Computed values

crystal  symmetry  functional  mean atomic volume [Å3/atom]
ordered Cd0.5Zn0.5SiAs2  I-4, No. 82  r²SCAN  23